compound & symmetry & case & theory & remark & result \\
\hline
BiCd4TeSBr & I-4m2, no. 119 & with the lattice vectors of Ca4BiTeSBr & HSE06 hybrid DFT & - & density of states within about 0.2 eV of the Fermi level 0.175 states/eV per atom \\
In5NAs4 & Imm2, no. 44 & - & r2SCAN meta-GGA & - & density of states within about 0.2 eV of the Fermi level 0.021 states/eV per atom \\
Pd-Pt-Ag-Ga compound PdPtAgGa & I4/mmm, no. 139 & +2% biaxial strain parallel to (001) & r2SCAN+D3(BJ)+SOC & - & density of states within about 0.2 eV of the Fermi level 0.287 states/eV per atom; energy relative to the unstrained cell 5.704 meV/atom; mean in-plane stress, positive in tension 2.771 GPa \\
calcium iron silicide (CaFe2Si2) & I4/mmm, no. 139 & - & PBEsol+SOC & - & density of states within about 0.2 eV of the Fermi level 0.862 states/eV per atom; largest spin moment on one atom 1.479 μB; largest orbital moment on one atom, in size 0.044 μB \\
francium platinum fluoride (FrPtF6) & R-3m, no. 166 & -1% biaxial strain parallel to (0001) & DFT (PBEsol) & - & density of states within about 0.2 eV of the Fermi level 1.602 states/eV per atom; energy relative to the unstrained cell 0.064 meV/atom; mean in-plane stress, positive in tension -0.169 GPa \\
Mo3Co2Ni & P-6m2 & - & PBEsol+SOC & - & density of states within about 0.2 eV of the Fermi level 1.037 states/eV per atom; largest spin moment on one atom 0.525 μB; largest orbital moment on one atom, in size 0.040 μB \\
La2CuZn & R3m & - & optPBE-vdW & - & density of states within about 0.2 eV of the Fermi level 1.120 states/eV per atom; mean Fermi velocity 2.717 10⁵ m/s \\
Ag-Pd compound Ag3Pd & Pm-3m, no. 221 & - & r2SCAN meta-GGA & doubtful & density of states within about 0.2 eV of the Fermi level 0.247 states/eV per atom; mean Fermi velocity 9.818 10⁵ m/s \\
Hf-Ru compound Hf2Ru & P-3m1, no. 164 & - & DFT-LDA & - & density of states within about 0.2 eV of the Fermi level 1.185 states/eV per atom \\
ordered In0.5Ga0.5 & P4/mmm, no. 123 & - & DFT-LDA & - & density of states within about 0.2 eV of the Fermi level 0.391 states/eV per atom \\
Pd3TeSe5 & P3m1, no. 156 & with the lattice vectors of Pt3TeSe5 & r2SCAN+D3(BJ) & - & density of states within about 0.2 eV of the Fermi level 0.417 states/eV per atom \\
Pt-Co-Pd compound PtCo2Pd & P4mm, no. 99 & - & r2SCAN meta-GGA & doubtful: it relaxed to a cell whose proportions differ from the given one's by over 8% & density of states within about 0.2 eV of the Fermi level 0.792 states/eV per atom; mean Fermi velocity 3.894 10⁵ m/s; spin polarisation near the Fermi level -63.53 %; shear modulus (Hill average) 82.03 GPa; Young's modulus (Hill average) 217.6 GPa; elastic constant C11 325.7 GPa \\
V2Ru3 & I4/mmm & - & r2SCAN meta-GGA & - & density of states within about 0.2 eV of the Fermi level 0.775 states/eV per atom \\
yttrium copper oxide (Y2CuO2) & I4/mmm, no. 139 & - & HSE06 hybrid DFT & - & density of states within about 0.2 eV of the Fermi level 0.167 states/eV per atom; shear modulus (Hill average) 32.47 GPa; Young's modulus (Hill average) 85.50 GPa; elastic constant C11 148.7 GPa; elastic constant C12 67.32 GPa; elastic constant C13 36.60 GPa \\
Ti-Rh-Li compound TiRh2Li & P4/mmm, no. 123 & - & LDA (VWN)+SOC & - & density of states within about 0.2 eV of the Fermi level 0.422 states/eV per atom; mean Fermi velocity 5.527 10⁵ m/s \\
lead germanide (PbGe) & Pmma, no. 51 & with the lattice vectors of SnGe & r2SCAN+SOC & - & density of states within about 0.2 eV of the Fermi level 0.125 states/eV per atom \\